First-principles data

According to DFT-r2SCAN, the (11-20) face of V4AuCuC2 (P-6m2) (4.3 Å film) has a surface energy of 2.50 J m-2. According to SevenNet-l3i5 (machine-learned potential), the (0001) surface of TaZn3 (P63/mmc) (6.7 Å film) has a surface energy of 1.30 J m-2. At the mBEEF level, the (100) face of BaAg2SnS2Se2 (C2) (8.2 Å film) (remark: doubtful: it includes the strain energy of another functional's geometry) shows a surface energy of 0.19 J m-2. According to DFT-HSE06, the (101) face of Zr2Sn (I4/mcm) (6.6 Å film) (remark: doubtful: it includes the strain energy of another functional's geometry) has a surface energy of 1.66 J m-2. According to DFT (LDA), the (100) face of MgGaNO (Pca21) (8.4 Å film) (remark: doubtful: it includes the strain energy of another functional's geometry) has a surface energy of 1.71 J m-2. According to DFT-HSE06, the (010) face of strontium metavanadate (C2/m) (3.6 Å film) (remark: doubtful: it includes the strain energy of another functional's geometry) has a surface energy of 0.45 J m-2. According to PBEsol+D3(BJ), the (10-10) surface of GaAl2As3 (P63mc) (6.9 Å film) (remark: doubtful: it includes the strain energy of another functional's geometry) has a surface energy of 0.95 J m-2. According to r2SCAN+D3(BJ)-ATM, the (10-10) face of GaAl2P3 (P31m) (11.6 Å film) has a surface energy of 0.99 J m-2.